crystal & space group & system & theory & remark & result \\
\hline
MoPt6Ni5 & - & (001) film, about 11 Å thick ({110} on the underlying tetragonal axes), with Pd for the outermost Ni & HSE06 & doubtful & electron work function 5.00 eV \\
Cs2CdGeTe4(100) surface & I-42m, tetragonal & 4.5 Å film & HISS+SOC & - & ionization potential 5.56 eV \\
TiTe2 & P63mc & - & HSE12s+SOC & - & electronic DOS in a window of about ±0.2 eV centered on the Fermi energy 0.314 states/eV per atom \\
Fe3Co & P4/nmm & (100) surface, 8.4 Å film & r2SCAN & - & electron work function 3.79 eV \\
CrMo3C2N2(11-20) surface & P3m1, trigonal & 5.6 Å film & r2SCAN+rVV10 & - & net spin moment 0.24 μB per atom \\
CsRbH2Cl4 & I422 & - & PET-MAD-S 1.6 (machine-learned potential) & without LO-TO splitting & highest Γ-point phonon frequency 828 cm^-1 \\
In4Ga2P3As3 & P-4m2, tetragonal & neutral As antisite on the In site (site 1 of 2), 24-atom cell, from the pure elements & PET-OMat-S+D3(BJ) (machine-learned potential) & - & energy of formation 1.59 eV \\
TiRu2Ni3Al4 & P4mm & - & SevenNet-l3i5 (machine-learned potential) & - & compression modulus 198 GPa \\